DFT results

Crystal; Symmetry; System; Method; Remark; Result
C14 TiCr2; P63/mmc; (10-10) surface, 4.2 Å film; r2SCAN+rVV10; -; electronic density of states near the Fermi level (within about 0.2 eV) 1.337 states/eV per atom
Pd₇In; I4/mmm, No. 139; (100) surface plane, thickness t = 5.9 Å; PBEsol; -; electronic density of states near the Fermi level (within about 0.2 eV) 1.459 states/eV per atom
Ca₅Mg₄Al; P4/mmm, No. 123; -; PBEsol; -; electronic density of states near the Fermi level (within about 0.2 eV) 0.791 states/eV per atom
RuNiCuAl2; I4mm; (100) surface, 4.4 Å film; r²SCAN; -; electronic density of states near the Fermi level (within about 0.2 eV) 0.712 states/eV per atom
Hf₂Au₃; -; slab model of the (110) surface, ca. 7 Å thick, outermost gold exchanged for mercury; r²SCAN; -; electronic density of states near the Fermi level (within about 0.2 eV) 1.086 states/eV per atom
MnFe2Ni3; C2/m; (100) surface, 3.7 Å film; LDA; -; "electronic density of states near the Fermi level (within about 0.2 eV) 1.388 states/eV per atom; degree of spin polarisation around E_F -61.91 %; maximum atom-resolved spin moment 3.081 μ_B"
Pd₄Au₄Ag; -; slab model of the (100) surface, approximately 8 Å thick, indexed in the ordered unit cell, with Ni on the outermost Au sites; PBEsol; -; "electronic density of states near the Fermi level (within about 0.2 eV) 1.494 states/eV per atom; degree of spin polarisation around E_F -69.28 %; maximum atom-resolved spin moment 0.887 μ_B"
ZrNiSi₂; Cmcm, No. 63; -; HISS; -; electronic density of states near the Fermi level (within about 0.2 eV) 0.157 states/eV per atom
Mn₃Al₂B₂; Cmmm, No. 65; (100) surface plane, thickness t = 5.7 Å; PBEsol; doubtful; electronic density of states near the Fermi level (within about 0.2 eV) 0.682 states/eV per atom
CrRhAs; P6̄2m, No. 189; (101̄0) surface plane, thickness t = 16.6 Å; r²SCAN; not the ground state; "electronic density of states near the Fermi level (within about 0.2 eV) 0.508 states/eV per atom; degree of spin polarisation around E_F 33.58 %; maximum atom-resolved spin moment 3.697 μ_B"
ScTe₂; Immm, No. 71; -; HSE06; -; electronic density of states near the Fermi level (within about 0.2 eV) 0.263 states/eV per atom
Mn₂Fe₅; P1̄, No. 2; (010) surface plane, thickness t = 10.6 Å; HSE12s; -; "electronic density of states near the Fermi level (within about 0.2 eV) 0.288 states/eV per atom; degree of spin polarisation around E_F -8.62 %; maximum atom-resolved spin moment 4.247 μ_B"
Sc₂Pd₂Ag; P4/mbm, No. 127; (100) surface plane, thickness t = 7.3 Å; PBEsol; doubtful; electronic density of states near the Fermi level (within about 0.2 eV) 0.940 states/eV per atom
Sc₃Rh₂PdGa₃; P6̄2m, No. 189; (101̄0) surface plane, thickness t = 6.2 Å; HSE06; doubtful; electronic density of states near the Fermi level (within about 0.2 eV) 0.501 states/eV per atom
RuIr3; Pm-3m; (111) surface, 8.8 Å film; r2SCAN+SOC; doubtful; electronic density of states near the Fermi level (within about 0.2 eV) 1.068 states/eV per atom
BaMgAu₂Al₂; P3̄m1, No. 164; (112̄0) surface plane, thickness t = 6.7 Å; r²SCAN; -; electronic density of states near the Fermi level (within about 0.2 eV) 0.648 states/eV per atom
Ni3Si4; C2/m; (010) surface, 5.4 Å film; MS1; -; electronic density of states near the Fermi level (within about 0.2 eV) 0.350 states/eV per atom
CoNi₂Te₂; Ibam, No. 72; -; r²SCAN; -; electronic density of states near the Fermi level (within about 0.2 eV) 0.507 states/eV per atom
Au₂Ag₃; R3̄m, No. 166; (101̄1) surface plane, thickness t = 9.9 Å; r²SCAN; -; electronic density of states near the Fermi level (within about 0.2 eV) 0.293 states/eV per atom
Zr2TiCu; -; (110) film, about 11 Å thick; PBEsol; -; electronic density of states near the Fermi level (within about 0.2 eV) 1.308 states/eV per atom
IrCuZnGa; I4̄m2, No. 119; (100) surface plane, thickness t = 9.5 Å; TM; -; electronic density of states near the Fermi level (within about 0.2 eV) 0.348 states/eV per atom
K₃WS₄; I4̄3m, No. 217; (001) surface plane, thickness t = 11.4 Å; r2SCAN+SOC; doubtful; electronic density of states near the Fermi level (within about 0.2 eV) 0.767 states/eV per atom
LuAg₄; I4/m, No. 87; (100) surface plane, thickness t = 9.9 Å; BEEF-vdW; -; electronic density of states near the Fermi level (within about 0.2 eV) 0.488 states/eV per atom
BaAg5Ga2; Immm; (010) surface, 7.5 Å film; WC; doubtful; electronic density of states near the Fermi level (within about 0.2 eV) 0.442 states/eV per atom
In2AlSb3; Cm; -; PBEsol; -; electronic density of states near the Fermi level (within about 0.2 eV) 0.409 states/eV per atom
Ba₂AgSi; -; slab model of the (112̄0) surface, approximately 9 Å thick, indexed in the ordered unit cell, with Zn on the outermost Ag sites; HSE06; -; electronic density of states near the Fermi level (within about 0.2 eV) 0.680 states/eV per atom
CoNi₂; -; slab model of the (0001) surface, ~12 Å thick ({111} of the parent cubic lattice), outermost Ni replaced by Pt; PBEsol+SOC; -; "electronic density of states near the Fermi level (within about 0.2 eV) 1.135 states/eV per atom; maximum atom-resolved spin moment 1.767 μ_B; maximum absolute site-resolved orbital moment m_orb 0.081 μ_B"
Pd; -; -; r2SCAN+rVV10; -; "electronic density of states near the Fermi level (within about 0.2 eV) 2.163 states/eV per atom; Fermi-surface average of v_F 2.933 10⁵ m/s"
Hf₃Si₂; -; slab model of the (101) surface, ca. 8 Å thick, outermost hafnium exchanged for tantalum; HSE06; -; electronic density of states near the Fermi level (within about 0.2 eV) 0.457 states/eV per atom
IrCo; P3̄m1, No. 164; (101̄0) surface plane, thickness t = 6.9 Å; PBEsol; -; "electronic density of states near the Fermi level (within about 0.2 eV) 1.323 states/eV per atom; degree of spin polarisation around E_F -23.19 %; maximum atom-resolved spin moment 1.835 μ_B"
RuIn₃; -; slab model of the (100) surface, ca. 7 Å thick, outermost indium exchanged for lead; BEEF-vdW; -; electronic density of states near the Fermi level (within about 0.2 eV) 0.824 states/eV per atom
ScPtAgIn; F4̄3m, No. 216; (110) surface plane, thickness t = 7.0 Å; PBEsol; doubtful; electronic density of states near the Fermi level (within about 0.2 eV) 0.495 states/eV per atom